Simulation summary

Crystal	Symmetry	Case	Functional	Remark	Result
α-Al2O3	R-3c	C on Al's site, charge 0, spin 1/2, about C3 symmetry, nucleus: Al with 6 O at 1.76 to 2.19 Å, 2.95 Å from the atom with the most spin, mean of 3 alike	DD-PBE0 on HSE06 geometries	the sign means little, as η is near 1	aluminum-27 nuclear quadrupole coupling eQV_zz/h -8.25 MHz
β-Ga₂O₃	-	Al_Ga-V_Ga complex, charge -1, spin 1, on the Ga site with 4 O at a mean 1.84 Å and the Ga site with 4 O at a mean 1.84 Å, about C2h symmetry, nucleus: Al with 6 O at 1.91 to 1.98 Å, part of the defect, 3.73 Å from the atom with the most spin	HSE	-	aluminum-27 nuclear quadrupole coupling eQV_zz/h 5.96 MHz; η_Q 0.49; spin density integrated over the atom's Voronoi cell 0.000 electrons
beta-Si₃N₄	P6₃/m, #176	Al_Si-Oᵢ complex, charge 0, spin 1/2, about C1 symmetry, nucleus: Al with 4 N at 1.80 to 1.99 Å and 1 O at 1.99 Å, part of the defect, 1.99 Å from the atom with the most spin	r²SCAN on HSE06 geometries	-	aluminum-27 nuclear quadrupole coupling eQV_zz/h 17.0 MHz; spin density integrated over the atom's Voronoi cell -0.003 electrons
wurtzite AlN	P63mc	interstitial N, charge +1, spin 1, about Cs symmetry, nucleus: Al with 4 N at 1.84 to 1.89 Å, 1.89 Å from the atom with the most spin, mean of 2 alike	DD-PBE0 on HSE06 geometries	-	aluminum-27 nuclear quadrupole coupling eQV_zz/h 13.2 MHz; spin density integrated over the atom's Voronoi cell 0.027 electrons
rutile GeO₂	P4₂/mnm, #136	Al_Ge center, charge 0, spin 1/2, about Cs symmetry, nucleus: Al with 6 O at 1.83 to 1.97 Å, part of the defect, 1.97 Å from the atom with the most spin	DD-PBE0 on HSE06 geometries	-	aluminum-27 nuclear quadrupole coupling eQV_zz/h -4.06 MHz; spin density integrated over the atom's Voronoi cell -0.007 electrons
InGaZnO₄	P2/m, #10	Al_Ga-V_Ga complex, Ga and Zn ordered in rows, charge -2, spin 1/2, about Cs symmetry, nucleus: Al with 5 O at 1.81 to 1.91 Å, part of the defect, 1.83 Å from the atom with the most spin	DD-PBE0 on HSE06 geometries	the sign means little, as η is near 1	aluminum-27 nuclear quadrupole coupling eQV_zz/h 6.49 MHz
anatase TiO₂	I4₁/amd, #141	Al_Ti-V_O complex, charge +2, spin 1/2, about C1 symmetry, nucleus: Al with 5 O at 1.77 to 1.86 Å, part of the defect, 5.69 Å from the atom with the most spin	HSE	the defect's images may have set the spin's place	aluminum-27 nuclear quadrupole coupling eQV_zz/h 7.33 MHz; η_Q 0.49; spin density integrated over the atom's Voronoi cell 0.000 electrons
monoclinic ZrO₂	P2₁/c, #14	Al_Zr center, charge 0, spin 1/2, about C1 symmetry, nucleus: Al with 6 O at 1.86 to 2.11 Å, part of the defect, 2.11 Å from the atom with the most spin	DD-PBE0 on HSE06 geometries	a lower, rearranged state exists	aluminum-27 nuclear quadrupole coupling eQV_zz/h 6.31 MHz; spin density integrated over the atom's Voronoi cell -0.007 electrons